Computed values

Compound; Space group; System; Theory; Result; observed
Mn3Co intermetallic; P-6m2, hexagonal; -; MACE-MPA-0 (machine-learned potential); "C44 66.81 GPa; Poisson's ratio (Voigt–Reuss–Hill average) 0.315; vL (polycrystal) 6.085 km s⁻¹; transverse elastic wave velocity in the polycrystal 3.162 km s⁻¹; Debye temperature (elastic) 477.4 K"; -
PtAuAg2; R-3m; 1 + 1 superlattice; MACE-MPA-0 (machine-learned potential); "C44 24.74 GPa; Poisson's ratio (Voigt–Reuss–Hill average) 0.372; vL (polycrystal) 3.497 km s⁻¹; transverse elastic wave velocity in the polycrystal 1.581 km s⁻¹; Debye temperature (elastic) 206.0 K"; -
FrCdAs (francium cadmium arsenide); P-6m2, hexagonal; -; PET-MAD-S 1.6 (machine-learned potential); "C44 9.15 GPa; largest normal-mode wavenumber at the simulation cell's Brillouin-zone center 183.7 cm-1; Poisson's ratio (Voigt–Reuss–Hill average) 0.279; vL (polycrystal) 2.693 km s⁻¹; transverse elastic wave velocity in the polycrystal 1.492 km s⁻¹; Debye temperature (elastic) 149.4 K"; -
PdCd4Au2 intermetallic; P-4m2, tetragonal; -; PET-MAD-S 1.6 (machine-learned potential); "C44 24.47 GPa; largest normal-mode wavenumber at the simulation cell's Brillouin-zone center 157.7 cm-1; Poisson's ratio (Voigt–Reuss–Hill average) 0.397"; -
YAgTe2 (yttrium silver telluride); P-3m1, trigonal; -; PET-OMat-S (machine-learned potential); "C44 11.92 GPa; largest normal-mode wavenumber at the simulation cell's Brillouin-zone center 171.8 cm-1; Poisson's ratio (Voigt–Reuss–Hill average) 0.353; vL (polycrystal) 3.203 km s⁻¹; transverse elastic wave velocity in the polycrystal 1.526 km s⁻¹; Debye temperature (elastic) 166.3 K"; -
Au3RbKCsAs2; R-3m, rhombohedral; 2 + 2 superlattice; PET-OMAD-S+D3(BJ) (machine-learned potential); "C44 11.45 GPa; Poisson's ratio (Voigt–Reuss–Hill average) 0.321; vL (polycrystal) 2.492 km s⁻¹; transverse elastic wave velocity in the polycrystal 1.278 km s⁻¹; Debye temperature (elastic) 143.0 K"; -
Ti2In2N (titanium indium nitride); R-3m, rhombohedral; -; PET-OMat-S (machine-learned potential); "C44 41.06 GPa; Poisson's ratio (Voigt–Reuss–Hill average) 0.286; vL (polycrystal) 4.999 km s⁻¹; transverse elastic wave velocity in the polycrystal 2.735 km s⁻¹; Debye temperature (elastic) 354.2 K"; -
Ca6Sn2O; P-3m1; -; MACE-MPA-0 (machine-learned potential); "C44 19.39 GPa; Poisson's ratio (Voigt–Reuss–Hill average) 0.233; vL (polycrystal) 4.587 km s⁻¹; transverse elastic wave velocity in the polycrystal 2.708 km s⁻¹; Debye temperature (elastic) 299.0 K"; -
Na2TiAlTe4 (sodium titanium aluminum telluride); P-3m1, trigonal; 1 + 1 superlattice; MACE-MPA-0 (machine-learned potential); "C44 12.03 GPa; Poisson's ratio (Voigt–Reuss–Hill average) 0.279; vL (polycrystal) 3.215 km s⁻¹; transverse elastic wave velocity in the polycrystal 1.782 km s⁻¹; Debye temperature (elastic) 196.3 K"; -
tetragonal ZrO2; -; -; GGA-PBEsol; "C44 34.26 GPa; Poisson's ratio (Voigt–Reuss–Hill average) 0.322; vL (polycrystal) 6.906 km s⁻¹; transverse elastic wave velocity in the polycrystal 3.538 km s⁻¹; Debye temperature (elastic) 528.9 K"; "Poisson's ratio = 0.31 (tetragonal, TZP ceramic); ZrO2 (phase not stated): longitudinal speed of sound = 7020 m/s (ceramic, sample density 5.70 g/cm3), transverse speed of sound = 3660 m/s (ceramic, sample density 5.70 g/cm3)"
Mg2CoCd3 intermetallic; R-3m, rhombohedral; -; MACE-MPA-0 (machine-learned potential); "C44 32.52 GPa; largest normal-mode wavenumber at the simulation cell's Brillouin-zone center 241.2 cm-1; Poisson's ratio (Voigt–Reuss–Hill average) 0.315; vL (polycrystal) 4.032 km s⁻¹; transverse elastic wave velocity in the polycrystal 2.097 km s⁻¹; Debye temperature (elastic) 257.6 K"; -
CaMg2Se3; P-3m1; -; PET-OMat-S+D3(BJ) (machine-learned potential); "C44 47.72 GPa; largest normal-mode wavenumber at the simulation cell's Brillouin-zone center 315.6 cm-1; Poisson's ratio (Voigt–Reuss–Hill average) 0.217; vL (polycrystal) 5.347 km s⁻¹; transverse elastic wave velocity in the polycrystal 3.215 km s⁻¹; Debye temperature (elastic) 379.8 K"; -
AgGaS2 (silver gallium sulfide); P-4m2, tetragonal; -; r²SCAN; "C44 26.06 GPa; Poisson's ratio (Voigt–Reuss–Hill average) 0.355; vL (polycrystal) 4.592 km s⁻¹; transverse elastic wave velocity in the polycrystal 2.179 km s⁻¹; Debye temperature (elastic) 262.7 K"; AgGaS2 (I-42d): Poisson's ratio = 0.37, Debye temperature = 255 K (T → 0 K)
V4Pt intermetallic; R-3m, rhombohedral; -; PET-MAD-S 1.6 (machine-learned potential); "C44 75.42 GPa; Poisson's ratio (Voigt–Reuss–Hill average) 0.344; vL (polycrystal) 5.338 km s⁻¹; transverse elastic wave velocity in the polycrystal 2.605 km s⁻¹; Debye temperature (elastic) 365.8 K"; -
Y5B (yttrium boride); R-3m, rhombohedral; -; MACE-MPA-0 (machine-learned potential); "C44 19.99 GPa; largest normal-mode wavenumber at the simulation cell's Brillouin-zone center 335.2 cm-1; Poisson's ratio (Voigt–Reuss–Hill average) 0.288; vL (polycrystal) 3.888 km s⁻¹; transverse elastic wave velocity in the polycrystal 2.120 km s⁻¹; Debye temperature (elastic) 230.0 K"; -
YLuAg2Te4; P-3m1; 1 + 1 superlattice; GGA-PBEsol; "C44 22.85 GPa; Poisson's ratio (Voigt–Reuss–Hill average) 0.329; vL (polycrystal) 3.415 km s⁻¹; transverse elastic wave velocity in the polycrystal 1.724 km s⁻¹; Debye temperature (elastic) 192.0 K"; -